Within HSE06@PBE, the neutral O interstitial (Oᵢ) in rocksalt lithium fluoride (32-atom cell) is found to have a calculated gap between filled and empty levels of 6.626 eV.
orthorhombic ordered Si₀.₅Ge₀.₂₅Sn₀.₂₅ (Pmm2) was studied in LDA, where its calculated gap between filled and empty levels equals 0.150 eV.